DFT results

With PBEsol on HSE06 geometries, we obtain for the (Mg_{Zr} + Ta_{Zr}) complex in m-zirconium(IV) oxide (charge 0, spin 1/2, about C1 symmetry, nucleus: Mg with 6 O at 2.08 to 2.24 Å, part of the defect, 2.18 Å from the atom with the most spin) (remark: this charge is never the stable one; the isotropic part lacks core polarization) an isotropic ²⁵Mg hyperfine coupling a of 2.10 MHz and an axial ²⁵Mg hyperfine coupling b (A∥ = a + 2b) of -0.19 MHz.
Calculations on the (Li_{Mg} + N_{O}) complex in periclase (magnesium monoxide) (charge -1, spin 1/2, about C4v symmetry, nucleus: Mg with 5 O at 2.08 to 2.15 Å and 1 N at 2.10 Å, 2.1 Å from the atom with the most spin, mean of 4 alike) with DD-PBE0 on HSE06 geometries (remark: the isotropic part lacks core polarization) yield an isotropic ²⁵Mg hyperfine coupling a of 3.78 MHz and an axial ²⁵Mg hyperfine coupling b (A∥ = a + 2b) of -0.19 MHz.
With r²SCAN on HSE06 geometries, we obtain for the (Mg_{Al} + Mg_{Al}) complex in wurtzite aluminium nitride (charge +1, spin 3/2, about C1 symmetry, nucleus: Mg with 4 N at 1.97 to 2.12 Å, part of the defect, 2.09 Å from the atom with the most spin) (remark: the isotropic part lacks core polarization) an isotropic ²⁵Mg hyperfine coupling a of 4.62 MHz and an axial ²⁵Mg hyperfine coupling b (A∥ = a + 2b) of 0.68 MHz.
Calculations on the (Mg_{In} + N_{O}) complex in c-diindium trioxide (charge +2, spin 1, on the In site with 6 O at a mean 2.19 Å, about C1 symmetry, nucleus: Mg with 5 O at 1.99 to 2.16 Å and 1 N at 2.33 Å, part of the defect, 2.33 Å from the atom with the most spin) with HSE06 hybrid DFT (remark: the isotropic part lacks core polarization) yield an isotropic ²⁵Mg hyperfine coupling a of 1.92 MHz and an axial ²⁵Mg hyperfine coupling b (A∥ = a + 2b) of -0.16 MHz.
Calculations on the (Mg_{Al} + Zn_{Al}) complex in sapphire (aluminum(III) oxide) (charge -1, spin 1/2, about C1 symmetry, nucleus: Mg with 6 O at 1.93 to 2.09 Å, part of the defect, 1.98 Å from the atom with the most spin) with PBEsol on HSE06 geometries (remark: HSE06, which gave the structure, may spread the hole too far; the isotropic part lacks core polarization) yield an isotropic ²⁵Mg hyperfine coupling a of 1.47 MHz and an axial ²⁵Mg hyperfine coupling b (A∥ = a + 2b) of -0.29 MHz.